Computed values

Calculations on a Si atom (bonded to 4 O at 1.61 to 1.65 Å; 5.5 Å into the amorphous SiO2 from the electrode's outer plane) in a stack of amorphous SiO2 between TaN(001) electrodes with 4.0 more O per nm² with DFT (r2SCAN) (remark: one small model of the interface) yield a ground-state QTAIM charge of Si of 3.36 e and a core-hole-induced increase in on-site electron occupation for bands within about 1 eV of E$_{F}$ of 0.01.
Calculations on an In atom (bonded to 6 O; 3.71 Å from the defect) at interstitial H (charge -1; as H on metal; nearest metals Zn at 1.7 Å, In at 1.8 Å, Zn at 2.8 Å, In at 2.8 Å and Ga at 2.9 Å) in a-InGaZnO$_{4}$ with HSE06 on r2SCAN geometries (remark: such values missed their lab check, which had only other elements; a learned potential made the glass; usually not the lowest form at this charge) yield a C_Q (e²qQ/h) of ¹¹⁵In of -337 MHz.
Calculations on an Ir interstitial defect in wurtzite GaN [P6$_{3}$mc] (net spin 0 μB at charge +3 and 1 μB at charge +2, in a metastable form at charge +2) with HSE06 + one-dimensional multiphonon theory (remark: one charge is never the lowest (negative U); the carrier changes its orbital on the way; the repulsion is overstated; such values missed their lab check badly, and real capture can be far faster) yield a hole capture cross-section σ$_{p}$ at room temperature via direct multiphonon emission, defect charge q = +2 before capture of 1.7e-21 cm², a hole capture cross-section σ$_{p}$ at 150 K via direct multiphonon emission, defect charge q = +2 before capture of 3.5e-23 cm², a hole capture cross-section σ$_{p}$ at 450 K via direct multiphonon emission, defect charge q = +2 before capture of 1.2e-20 cm², a direct multiphonon hole capture coefficient at room temperature for the defect in charge state +2 of 1.7e-14 cm³/s and an E$_{a}$(σ$_{p}$) near 300 K, q = +2 before capture of 0.13 eV.
With r2SCAN+rVV10 with PBEsol's Born charges and ε∞, we obtain for Al/F co-substituted rutile TiO$_{2}$ (1 Ti-site Al and 1 O-site F per 8 f.u.) (lowest arrangement found, (001) film at -2% biaxial strain, space group Cm, the ideal rutile cell's axes a ≤ b, single domain at 0 K and fixed strain) (remark: this method missed its lab check; r2SCAN+rVV10 missed a lab check of how strain shifts anatase's soft mode; undoped rutile TiO2 comes out much too soft) an electric-field-induced polarisation at 1 MV/cm along the softer of the two film-normal directions of 8.61 μC cm⁻² and an energy-storage density W at 1 MV/cm normal to the film in the softer sense of 4.25 J/cm³.
With LAK ΔSCF on r2SCAN geometries, we obtain for an O atom (neighbours Ga at 1.84 Å (which has 5 O), Zn at 1.97 Å (5 O), In at 2.17 Å (6 O), In at 2.20 Å (4 O); 3.68 Å from the defect) at an O vacancy holding one H (charge -1; as H on metal; the missing O was bonded to 3 In; nearest metals In at 1.8 Å, In at 1.9 Å, In at 2.1 Å, Ga at 3.5 Å and In at 3.7 Å) in amorphous multicomponent oxide with In, Ga and Zn cations in a mole ratio of 3:1:1 (remark: not checked against measurements; a learned potential made the glass; it may ionize in a larger cell; metals trap two of the electrons, and in HSE06 such forms are almost never as stable as charge +1; without the cell's charged background, about 0.2 eV higher per unit of positive charge) a XPS chemical shift ΔE$_{b}$ of the O 1s level relative to its mean in the defect-free film of -0.16 eV.
With ωB97M-V//ωB97X-D3(BJ), we obtain for gaseous CHF2CF (remark: not checked against measurements) an ionization energy (adiabatic) of 10.01 eV.
Calculations on MoO2Cl2 adsorbed on a full inhibitor layer of methanethiol (bound by MeSH + OH* → CH3S* + H2O; 4.5 per nm²), less one molecule per cell, on amorphous Al$_{2}$O$_{3}$ with 7.2 OH per 100 Å² of surface (1.11 nm² cell) with transition-state theory on optB88-vdW//r2SCAN+rVV10 (remark: not checked against measurements; one patch of a glass that a learned potential made; the slab has a lower form; with estimated vibrations) yield an Arrhenius parameter E$_{a}$ of molecular desorption at 400 °C of 1.37 eV, a log10(k$_{des}$/s⁻¹) for molecular desorption at 250 °C of 5.8, a log10(k$_{des}$/s⁻¹) for molecular desorption at 400 °C of 8.8 and a log10(k$_{des}$/s⁻¹) for molecular desorption at 550 °C of 10.7.
Calculations on a Si vacancy near the Si$_{4}$O$_{5}$N$_{2}$/Si(001) interface (5.0 Å into the Si from interface 2, at a site bonded to 4 Si) with HISS (remark: one site in one model; the defect moves or rebonds away from this site; a nearby site is lower; a lower state of another sort isn't counted; the same calculation in HSE06 missed its lab check) yield an E(0/-1) − E$_{V}$, with E$_{V}$ of Si of 0.68 eV.
Calculations on an AlBrI$_{3}$ adsorbate on γ-phase TiAl(110) with Al termination with RPBE//rev-vdW-DF2 (remark: the same calculation in rev-vdW-DF2 missed its lab check) yield a formation energy ΔE$_{f}$ with respect to solid aluminum and gaseous HBr, HI and H$_{2}$ of -4.12 eV.
With PBEsol on r2SCAN+rVV10 geometries, we obtain for a Pca2_1 Hf$_{0.5}$Zr$_{0.5}$O$_{2}$ (111) slab in vacuum (5 cation layers) (polar axis c, Hf and Zr in alternate planes, with 1 × (O replaced by 2 F) on each face per 45 Å² cell) (remark: not checked against measurements; includes the effect of the field from its faces' net charge) an excess energy normalised to surface area, averaged over both sides, taking the crystal and free HF and H$_{2}$O at 0 K as zero of 0.570 J m⁻², an E$_{rel}$ w.r.t. bulk monoclinic P21/c, HF(g) and H$_{2}$O(g) at 0 K of 216.6 meV per cation and a reaction energy ΔE$_{r}$ of the pristine film with HF, releasing H$_{2}$O, per O replaced by 2 F (negative if favourable) of -2.212 eV.
With r2SCAN-D4/SMD//B3LYP-D4, we obtain for the oxidative attack of H$_{2}$O$_{2}$ on the In–Sb bond of the InCl$_{2}$(H$_{2}$O)–SbH$_{2}$ cluster model of InSb in water (3 further explicit waters, etchant at 1 mol/L, multistep oxidation) (remark: this method missed its lab check; includes the metal's uptake of water; the metal may hold too few waters) a ΔG(separated reactants → reactant complex) at 25 °C of 5.1 kJ/mol, a Gibbs energy of the first transition state relative to the separated reactants (Sb-O forms, O-O breaks and 3 H transfers, 25 °C) of 59.0 kJ/mol, a Gibbs energy of the first intermediate relative to the separated reactants (with the bond whole and no new group other than water on the metal after the oxidant has split, 25 °C) of -217.3 kJ/mol, a G$_{rel}$ of the 2nd TS (2 H transfers, T = 25 °C, zero at isolated reactants) of -222.2 kJ/mol, a Gibbs energy of the second intermediate relative to the separated reactants (with the bond whole and no new group other than water on the metal after the oxidant has split, 25 °C) of -250.9 kJ/mol and a G(product complex) − G(separated reactants) at 25 °C of -283.9 kJ/mol.
Calculations on the etch reaction ZnO(s) + 2 HCl(g) + 2 CH3CN(g) → ZnCl2(CH3CN)2(g) + H2O(g) of ZnO bulk [P63mc] with rev-vdW-DF2//r2SCAN+rVV10 (remark: only r2SCAN+rVV10 has a lab check's verdict) yield an overall reaction energy, normalized per atom removed of -1.10 eV.